Crystal & Symmetry & System & Functional & Remark & Result \\
\hline
(001) Sc2ZrN surface & Immm & - & r²SCAN+rVV10 & - & surface energy 1.6 J/m² \\
Sr3Ga2O6 & I4/mmm & - & r²SCAN+rVV10 & - & density 5.57 g/cm³; energy above competing phases 3 meV/atom; cohesive energy 5.33 eV/atom \\
Sc3InS & Pnma & - & r²SCAN & the magnetic order is undecided & largest atomic moment 0.16 μB; magnetisation 0.00 T; size of the spin polarisation at Fermi level 0.00 %; lead of parallel spins over the best other order -4 meV per magnetic atom \\
MnNb3Se8 & P63/mmc & - & r²SCAN+rVV10 & - & largest atomic moment 2.97 μB; magnetisation 0.00 T; lead of parallel spins over the best other order -16.4 meV per magnetic atom \\
Hf6Co7Ga16 & Fm-3m & - & r²SCAN & - & volume 15 Å³ per atom \\
Rh4SnSb3 & Pm & - & r²SCAN+rVV10 & - & formation energy -0.6 eV per atom \\
HgCdTe2 & R3m & - & HSE & - & computed band gap 0.6 eV \\
Mg15NbSi16O48 & Cm & - & r²SCAN & the magnetic order is undecided & largest atomic moment 0.42 μB; magnetisation 0.02 T; lead of parallel spins over the best other order 0.0 meV per magnetic atom \\
MgZrO3 & P2_1/c & - & r²SCAN & - & net magnetic moment 0.0 μB per atom \\
(10-11) hexagonal BaFeO3 surface & - & - & r²SCAN & - & adsorption energy of whole H2 in r2SCAN -0.08 eV \\
(111) Ti6ON2 surface & P4_2/mnm & - & r²SCAN+rVV10 & - & surface energy 2.7 J/m² \\
Hf2MoC3 & P-3m1 & - & r²SCAN & - & shear modulus 207 GPa; Young's modulus 498 GPa \\
Hg2Cd & I4/mmm & - & r²SCAN+rVV10 & - & share of the equilibrium shape on {001} 0.0 % \\
CuMg2GaS4 & I-42m & - & HSE & - & computed least direct gap 2.98 eV; density 3.09 g/cm³; energy above competing phases 25 meV/atom \\
La4Bi3Te & R-3m & - & r²SCAN+rVV10 & - & shear modulus 31 GPa; Young's modulus 78 GPa \\
SrFe2O(PO4)2 & Pnma & point defect V_O^{0}, O-rich & r²SCAN+U & - & formation energy 2.6 eV \\
V6O11 & P-1 & - & HSE & - & net magnetic moment 0.5 μB per atom \\
(10-1) Hf4VO8 surface & C2/m & - & r²SCAN+U+rVV10 & - & surface energy 0.6 J/m² \\
CaCu2Si2 & I4/mmm & - & RPBE & - & adsorption energy of H by RPBE -0.354 eV; adsorption energy of CO by RPBE -0.48 eV; adsorption energy of H less that of CO by RPBE 0.12 eV \\
YGeO & P4/nmm & - & r²SCAN & - & bulk modulus 81 GPa \\
CuGeAsS & Cc & - & the study of doping limits (r²SCAN, against HSE06's band edges) & - & p-type doping limit above the valence-band top -0.11 eV; n-type doping limit below the conduction-band bottom 0.45 eV; lower doping limit -0.11 eV \\
Bi14Te13Se8 & R-3 & - & r²SCAN+rVV10 & - & shear modulus 18 GPa; Young's modulus 46 GPa \\
Cu2InGaTe4 & I-4 & - & HSE & - & formation energy -0.4 eV per atom \\
(001) Ca2MoO4 surface & Pbca & - & band alignment (HSE06, as a correction to r²SCAN) & - & barrier for electrons from GaN by HSE06 2.11 eV; barrier for holes from GaN by HSE06 -3.58 eV; limiting barrier from GaN by HSE06 at the most stable face -3.58 eV \\
(0001) Pt3Se4 surface & R-3m & - & RPA, on RPBE's structures & - & adsorption energy of OH in the RPA 1.17 eV; adsorption energy of O in the RPA 2.12 eV; adsorption energy of O less that of OH in the RPA 0.95 eV \\
CsYCdSe3 & Cmcm & - & r²SCAN+rVV10 & - & formation energy -1.6 eV per atom \\
FeSi35C36 & P3m1 & - & r²SCAN & - & density 3.27 g/cm³; energy above competing phases 50 meV/atom; cohesive energy 6.38 eV/atom; states at Fermi level 0.04 per eV per atom \\
Hf4C3O & Pm & no spin & r²SCAN & - & formation energy -1.6 eV per atom \\
YScAl & Cmcm & (041) surface & r²SCAN+rVV10 & - & work function 3.5 eV \\
(010) ReRu6Ga5 surface & Cmmm & - & RPBE & on (010), nearest to Ru & barrier to splitting gaseous H2 in RPBE 0.08 eV; barrier to splitting adsorbed H2 in RPBE 0.03 eV; transition-state energy for splitting H2 in RPBE -0.43 eV; energy of H2's fragments side by side in RPBE -0.46 eV \\
Ta2ReOs & Fm-3m & - & r²SCAN & - & net magnetic moment 0.0 μB per atom \\
GdPdZn & P-62m & - & r²SCAN+rVV10 & - & computed band gap 0.0 eV \\